## LiNa2CuO2 (I4/mmm)
HSE06+BSE results
EB of the lowest-lying direct exciton: 1.335 eV
lowest optically allowed excitonic transition energy: 3.016 eV